First-principles data

Sr2Zn3Al4Si (space group P-4m2), neutral Al_i, pure-element reservoirs, 30-atom supercell; GGA-PBEsol; defect formation energy 3.14 eV
Ca3Ag8Ga (space group Cm), neutral Ga_Ca (next to 12 Ag and 4 Ca), pure-element reservoirs, 36-atom supercell; r²SCAN; defect formation energy 0.86 eV
YMnPt6 (space group P4/mmm), neutral Vac_Pt (next to 2 Mn, 8 Pt and 2 Y), pure-element reservoirs, 32-atom supercell; SevenNet-0 (machine-learned potential); defect formation energy 1.43 eV
ScTiAl6 (space group P4/mmm), neutral Al_Ti, pure-element reservoirs, 64-atom supercell; GGA-PBEsol; defect formation energy 1.87 eV
Ca2Ga7Ge (space group P-4m2), neutral Vac_Ca, pure-element reservoirs, 30-atom supercell; r²SCAN (remark: doubtful); defect formation energy 2.21 eV
BaPd6Ge4 (space group P-6m2), neutral Ge_i, pure-element reservoirs, 33-atom supercell; GGA-PBEsol; defect formation energy 2.62 eV
MgCd2Zn2O5 (space group Cm), neutral Mg interstitial, 30-atom cell, from the pure elements; PET-OMat-S (machine-learned potential); defect formation energy 0.03 eV
HfZr2N3 (space group P-6m2), neutral Vac_Zr (site 2 of 3), pure-element reservoirs, 48-atom supercell; HSE06 (remark: doubtful: it includes the strain energy of another functional's geometry); defect formation energy 4.55 eV
CaIr4Si2 (space group P42/mnm), neutral Ir-on-Ca antisite, 28-atom cell, from the pure elements; HSE06 (remark: doubtful: it includes the strain energy of another functional's geometry); defect formation energy 4.24 eV
TiTaRu2 (space group Cmmm), neutral Vac_Ta (next to 8 Ru, 4 Ta and 2 Ti), pure-element reservoirs, 24-atom supercell; SevenNet-l3i5 (machine-learned potential); defect formation energy 1.43 eV
BaCuO2 (barium cuprate) (space group P3_121), neutral O_i, pure-element reservoirs, 36-atom supercell; vdW-DF-cx (remark: doubtful: it includes the strain energy of another functional's geometry); defect formation energy -1.71 eV
La4Zr3O12 (space group R-3), neutral Vac_Zr (site 1 of 2), pure-element reservoirs, 38-atom supercell; BLYP (remark: doubtful: it includes the strain energy of another functional's geometry); defect formation energy 15.51 eV
Hf3Cu2Zn3 (space group P-62m), neutral Cu vacancy, 24-atom cell, from the pure elements; r²SCAN; defect formation energy 0.98 eV
La6GeAs3S2 (space group P-1), neutral Ge_i, pure-element reservoirs, 36-atom supercell; GGA-PBEsol; defect formation energy 1.19 eV
InSnI3 (space group R-3), neutral Vac_Sn, pure-element reservoirs, 30-atom supercell; PET-OMAD-S (machine-learned potential); defect formation energy 0.85 eV
La2Y3LuO9 (space group P3m1), neutral H_i, pure-element reservoirs, 45-atom supercell; r²SCAN; defect formation energy 2.21 eV